Simulation summary

- InPO2S2 in P1, on the lattice of GaPO2S2: HSE06 average nearest-neighbor distance 1.781 Å, ⟨d⟩ from the In site to its 2 NNs 2.068 Å
- orthorhombic perovskite KNbO3, sheared by +1.12% between the [001] and [100] axes: r2SCAN average nearest-neighbor distance 2.062 Å, minimum first-shell distance around Nb 1.874 Å, largest Nb–ligand distance in the first coordination shell 2.186 Å